First-principles data

1. B at the Σ7 (111) twist grain boundary in fcc Cu, most stable interstitial site, one solute atom per 1.16 nm²: r²SCAN (remark: this method missed its lab check) segregation energy from an interstitial site in bulk Cu (negative if bound) -0.59 eV
2. C at the coincidence interface of Cu(111) with C-terminated 3C-SiC(-1-1-1), one solute atom per 0.72 nm², matched at 13:9 surface cells, rotated by 13.9°, SiC strained by -1.4% and -1.4%: GGA-PBEsol (remark: not checked against measurements; an idealized interface, with no sites tried inside the SiC) segregation energy from an interstitial site in bulk Cu (negative if bound) (most stable site) -0.21 eV